DFT results

compound & case & method & remark & result \\
\hline
the reaction Al(CH3)2ClI* → Al(CH3)ClI* + CH3* on Al/Cu-terminated θ-CuAl2(101) & - & optB88-vdW//rev-vdW-DF2 & the same calculation in rev-vdW-DF2 missed its lab check; an earlier saddle may be higher & E$_{a}$ from the adsorbed reactant 0.73 eV \\
the reaction Rh(hfac)(CO)2* → Rh(CF3C(O)CC(CF3)O)(CO)2* + H* on Rh(211) precovered with 5.6 Al per nm² & 1.78 nm² cell, hfac: hexafluoroacetylacetonate & rev-vdW-DF2 & this method missed its lab check on clean surfaces' barriers; it may split as it lands; the barrier may be too low, as DFT didn't follow the whole path & E$_{a}$ from the adsorbed reactant 2.17 eV \\
Ir(CH$_{2}$CHCHCH$_{2}$)(ads) → Ir(ads) + CH$_{2}$CHCHCH$_{2}$(ads) on Ir(100) & - & rev-vdW-DF2 & this method missed its lab check & E$_{a}$ from the adsorbed reactant 0.95 eV \\
H$_{2}$O(a) → OH(a) + H(a) on Ru(10$\bar{1}$5) precovered with 1.2 2,4-dimethylpentadienyl/nm² & 1.69 nm² cell, dmpd: 2,4-dimethylpentadienyl & RPBE//rev-vdW-DF2 & - & E$_{a}$ from the adsorbed reactant 0.78 eV; reverse reaction barrier with respect to separately adsorbed products 1.51 eV \\
the reaction MoO(OH)I2* → MoO2I2* + H* on Mo(111) & - & optB88-vdW//rev-vdW-DF2 & the same calculation in rev-vdW-DF2 missed its lab check & E$_{a}$ from the adsorbed reactant 1.23 eV \\